| Compound | Space group | Case | Theory | Remark | Electron affinity [eV] | experimental value |
|---|---|---|---|---|---|---|
| SnSSe | C2/m | isolated sheet, 3 layers thick | DFT (LDA) | - | 5.42 | - |
| AlBN2 | P3m1 | (11-20) face, 5.7 Å thick | DFT-PBE | - | 2.89 | - |
| TiZrP2Cl2 | - | isolated sheet | HSEsol | doubtful | 4.56 | - |
| MoV2WO10 | P-4 | isolated sheet, 1-layer slab | PBE+D3(BJ) | - | 5.46 | - |
| ferroelectric LN | R3c | (11-20) face, 5.2 Å thick | DFT-PBE | - | 2.77 | LiNbO3 (R3c): electron affinity 1.5 eV |
| K2Pb3C3O9F2 | P63/mmc | sheet, 2 layers | PBE+D3(BJ) | - | 1.99 | - |
| PtSnS2Se2 | Pm | isolated sheet, 3 layers thick | PBE+D3(BJ) | doubtful | 4.45 | - |
| Bi3SbSe2Te4 | Cm | (010) face, 8.6 Å thick | DFT (LDA) | - | 4.30 | - |
| germanium diiodide | R-3m | isolated sheet, 1-layer slab | DFT (LDA) | - | 3.84 | - |
| 9R-zinc sulphide | R3m | (11-20) face, 5.7 Å thick | DFT-HSE06 | - | 2.92 | ZnS (cubic, F-43m): electron affinity 3.9 eV (298 K) |
| platinum diselenide | - | isolated sheet | DFT-HSE06 | - | 4.24 | - |
| As4SeS5 | - | isolated sheet | DFT-r2SCAN | - | 3.68 | - |
| SiH | P-3m1 | isolated sheet, 1-layer slab | rev-vdW-DF2 | - | 3.09 | - |
| titania-II | Pbcn | (001) face, 12.2 Å thick | DFT (LDA) | - | 4.73 | TiO2 (rutile, P42/mnm): electron affinity 4 eV (single crystal, vacuum-reduced n-type, derived using Au work function 4.9 eV, Au Schottky barrier height) |
| gallium(II) telluride | - | V_Ga (q = 0) defect (site 3 of 3) in a sheet, calculated in a cell of 36 atoms | HSE03 | doubtful | 4.95 | - |
| SnSi2Ge3 | I-4m2 | (100) face, H-passivated thin film, t = 6.1 Å | optB86b-vdW | - | 3.56 | - |
| MoSeTe | P3m1 | isolated sheet, 3 layers thick | HSE06@PBE | doubtful | 4.08 | - |
| In3PAsSb | Cm | (010) face, 4.4 Å thick | WC | - | 3.44 | - |
| SnSb2Te4 | - | isolated sheet | DFT-PBEsol | - | 4.22 | - |
| germanium monotelluride | - | (11-20) slab, thickness ~13 Å, Cd replacing the outermost Ge atoms | DFT-HSE06 | - | 4.08 | - |
| 2H-WTe2 | P63/mmc | sheet, 1 layer | DFT-PBE | - | 3.58 | - |
| antifluorite rubidium selenide | - | (111) face, 9.2 Å thick | DFT-PBE | - | 1.33 | - |
| ZrTiO4 | P-421m | (100) face, 7.2 Å thick | DFT-PBE | - | 4.93 | - |
| SnSiGe2 | I-42d | (110) surface, 4.2 Å film, hydrogen-capped | HSE06@PBE | - | 2.92 | - |